## Na2Li2ZrS2O2 (space group C2/m)
GGA-PBEsol results
remark: doubtful: the cell and its end members may not have kept one structure
ΔE_mix vs. C2/m Na2Li2ZrO4 and C2/m Na2Li2ZrS4: 41.90 meV per atom